{"compound": "Se4TaW", "space_group": "#12", "system": "ultrathin sheet, 1 monolayer", "method": "PBE+D3(BJ)", "cleavage energy [J/m²]": 0.60}
{"compound": "MoS6TiW", "space_group": "#8", "system": "ultrathin sheet, 1 monolayer", "method": "PBE+D3(BJ)", "cleavage energy [J/m²]": 0.56}
{"compound": "gray arsenic", "space_group": "#166", "system": "ultrathin sheet, 2L", "method": "PBE+D3(BJ)", "cleavage energy [J/m²]": 0.79}
{"compound": "cadmium chloride (CdCl2)", "space_group": "#166", "system": "ultrathin sheet, 1 monolayer", "method": "CHGNet 0.3.0+D3(BJ) (machine-learned potential)", "cleavage energy [J/m²]": 0.16}
{"compound": "MoPdS6Ti", "space_group": "#8", "system": "ultrathin sheet, 2L", "method": "r²SCAN+rVV10", "cleavage energy [J/m²]": 0.45}
{"compound": "AsPbSbSi", "space_group": "#160", "system": "ultrathin sheet, 1 monolayer", "method": "DFT-LDA", "cleavage energy [J/m²]": 0.11}
{"compound": "BN", "space_group": "Fmm2", "system": "sheet, 2 layers", "method": "DFT-LDA", "cleavage energy [J/m²]": 0.15}
{"compound": "Hf3S5Se", "space_group": "Cm", "system": "sheet, 1 layer", "method": "PBE+D3(BJ)", "cleavage energy [J/m²]": 0.39}
{"compound": "1T-titanium diselenide", "system": "ultrathin sheet, 2L", "method": "PBE+D3(BJ)", "cleavage energy [J/m²]": 0.60}
{"compound": "α-titanium trichloride", "space_group": "#148", "system": "ultrathin sheet, 2L", "method": "rev-vdW-DF2", "cleavage energy [J/m²]": 0.24}
{"compound": "ILiO4", "space_group": "#88", "system": "ultrathin sheet, 3L", "method": "MACE-MPA-0+D3(BJ) (machine-learned potential)", "cleavage energy [J/m²]": 0.24}
{"compound": "SSeW", "space_group": "#160", "system": "ultrathin sheet, 4L", "method": "PET-OMAD-S+D3(BJ) (machine-learned potential)", "cleavage energy [J/m²]": 0.99}
{"compound": "SeSnTeZn", "space_group": "#160", "system": "ultrathin sheet, 2L", "method": "DFT-LDA", "cleavage energy [J/m²]": 1.10}
{"compound": "NiPS3", "space_group": "C2/m", "system": "sheet, 1 layer", "method": "PBE+D3(BJ)", "remark": "not the ground state", "cleavage energy [J/m²]": 0.37}
{"compound": "alpha-lead(II) oxide", "space_group": "#129", "system": "ultrathin sheet, 1 monolayer", "method": "rev-vdW-DF2", "cleavage energy [J/m²]": 0.28}
{"compound": "GeCr2SiTe6", "space_group": "R3", "system": "sheet, 1 layer", "method": "rVV10", "cleavage energy [J/m²]": 0.37}
{"compound": "GaIn5Se4Te2", "space_group": "#8", "system": "ultrathin sheet, 2L", "method": "PBE+D3(BJ)", "cleavage energy [J/m²]": 0.32}
{"compound": "Nb2PdS6", "space_group": "#12", "system": "ultrathin sheet, 1 monolayer", "method": "rev-vdW-DF2", "cleavage energy [J/m²]": 0.38}
{"compound": "indium monotelluride (InTe)", "space_group": "#187", "system": "ultrathin sheet, 2L", "method": "PET-MAD-S 1.6+D3(BJ) (machine-learned potential)", "cleavage energy [J/m²]": 0.29}
{"compound": "PdAs2", "space_group": "I4/mmm", "system": "sheet, 1 layer", "method": "PBE+D3(BJ)", "remark": "doubtful", "cleavage energy [J/m²]": 0.95}
{"compound": "zirconium nitride bromide (ZrNBr)", "space_group": "#166", "system": "ultrathin sheet, 2L", "method": "PET-OMat-S+D3(BJ) (machine-learned potential)", "cleavage energy [J/m²]": 0.32}
{"compound": "CuO2Sn", "space_group": "#99", "system": "ultrathin sheet, 2L", "method": "PBE+D3", "cleavage energy [J/m²]": 0.46}
{"compound": "1T-hafnium disulfide", "space_group": "#164", "system": "ultrathin sheet, 3L", "method": "PBE+D3(BJ)", "cleavage energy [J/m²]": 0.42}
{"compound": "HfSSe", "space_group": "#8", "system": "ultrathin sheet, 2L", "method": "PBE+D3(BJ)", "cleavage energy [J/m²]": 0.42}
{"compound": "ordered Bi2S0.5Se2.5", "space_group": "#12", "system": "ultrathin sheet, 2L", "method": "PET-OMat-S+D3(BJ) (machine-learned potential)", "cleavage energy [J/m²]": 0.35}
{"compound": "GeSSe", "space_group": "#156", "system": "ultrathin sheet, 3L", "method": "DFT-LDA", "cleavage energy [J/m²]": 0.23}
{"compound": "CdCl2-type nickel chloride", "system": "ultrathin sheet, 3L", "method": "PBE+D3(BJ)", "cleavage energy [J/m²]": 0.24}
{"compound": "epsilon-gallium selenide", "system": "ultrathin sheet, 1 monolayer", "method": "PBE+D3(BJ)", "cleavage energy [J/m²]": 0.30}
{"compound": "CdI2-type hafnium diselenide", "system": "ultrathin sheet, 3L", "method": "PBE+D3(BJ)", "cleavage energy [J/m²]": 0.46}
{"compound": "Ge2S5Sc2", "space_group": "#164", "system": "ultrathin sheet, 2L", "method": "rev-vdW-DF2", "cleavage energy [J/m²]": 0.29}
{"compound": "tetragonal tin monoxide", "system": "ultrathin sheet, 2L", "method": "rev-vdW-DF2", "cleavage energy [J/m²]": 0.42}
{"compound": "AgNO2", "space_group": "Imm2", "system": "sheet, 2 layers", "method": "DFT-LDA", "cleavage energy [J/m²]": 0.39}